Crystal  Space group  Case  Functional  Result  experiment
rhombohedral GaRuF6  R-3, rhombohedral  300 K  r2SCAN  κ_ph 13 W/(m·K); isotope-pure lattice thermal conductivity (LTC) 13 W/(m·K); lattice thermal conductivity κ_L for 100 nm grains 8.9 W/(m·K); phonon thermal diffusivity 4.6 mm²/s; ρc_v 2.85 MJ/(m³ K); heat-capacity-weighted anharmonic linewidth-to-frequency ratio in percent 2.4  -
tetragonal BaLaCuO4  I4mm, tetragonal  300 K  r2SCAN  κ_ph 3.3 W/(m·K); isotope-pure lattice thermal conductivity (LTC) 3.3 W/(m·K); lattice thermal conductivity κ_L for 100 nm grains 2.3 W/(m·K); phonon thermal diffusivity 1.3 mm²/s; ρc_v 2.53 MJ/(m³ K); heat-capacity-weighted anharmonic linewidth-to-frequency ratio in percent 4.2  -
alpha-TeO2  P41212, tetragonal  300 K  r2SCAN  lattice thermal conductivity along the a axis 3.1 W/(m·K); b-direction phonon thermal conductivity k_ph 3.1 W/(m·K); LTC along the c-axis 3.4 W/(m·K)  thermal conductivity 3 W/(m K) (paratellurite, in the basal plane), thermal conductivity 3 W/(m K) (paratellurite, single crystal)
hexagonal CaPdTe  P63/mmc, hexagonal  300 K  r2SCAN  lattice thermal conductivity along the a axis 1.4 W/(m·K); b-direction phonon thermal conductivity k_ph 1.4 W/(m·K); LTC along the c-axis 0.74 W/(m·K)  -